r2SCAN+rVV10 predicts that an isolated slab with 8 metal-atom layers built from bulk ferroelectric Pca21 HfO2 in the (101) orientation (polar axis ∥ c, double-sided HF adsorption at 3 per 36 Å² per face) (remark: not checked against measurements; it may have no barrier to the lower form; only metastable) has an effective coordination number in cation layer 7 (counted from the polarization's positive face) of 6.4 and an effective coordination number in cation layer 8 (counted from the polarization's positive face) of 6.2.

r2SCAN meta-GGA predicts that an excess Pt atom in non-crystalline Ta2N (relaxed from the largest voids, site-averaged) (remark: this method missed its lab check; a learned potential made the glass; other atoms move most in some hops; some hops don't start from their lowest state; single hops understate the barrier to diffusion) has a barrier of the easiest single hop of 2.14 eV and a solution energy at the easiest hop's saddle (against bulk Pt) of 1.06 eV.